DFT results

near-interface Zn_Hf in an a-HfO2/a-InGaZn4O7 stack, at a depth of 1.0 Å in amorphous HfO2 from interface 2, 7-fold coordinated by O by HISS (remark: one site in one model; shallow levels aren't counted; includes a wider rearrangement of the stack) → thermodynamically stable charge state with EF at the valence band maximum of amorphous InGaZn4O7 2 e, stable charge state at the CBM of amorphous InGaZn4O7 -2 e